{"compound": "NbC (niobium carbide)", "space_group": "#225", "system": "oxygen trapped by the carbon vacancy", "method": "r2SCAN+rVV10 on rescaled r2SCAN geometries", "remark": "not checked against measurements", "log10 of the vacancy concentration per host atom required to trap 50% of the O at 100 °C": -61.8, "log10 of the vacancy concentration per host atom required to trap 50% of the O at 400 °C": -33.8, "log10 of the vacancy concentration per host atom required to trap 50% of the O at 800 °C": -20.7}